With r²SCAN on HSE06 geometries, we obtain for a nearest-neighbor Al_Si–Au_Si pair in diamond cubic silicon (space group Fd-3m, #227) (charge +1, spin 1/2, about Cs symmetry, nucleus: Si with 3 Si at 2.34 to 2.36 Å and 1 Au at 2.42 Å, with the most spin) (remark: the isotropic part lacks core polarization) a ²⁹Si a_iso of -58.9 MHz and a silicon-29 dipolar hyperfine coupling constant (A∥ − A_iso)/2 of -24.9 MHz.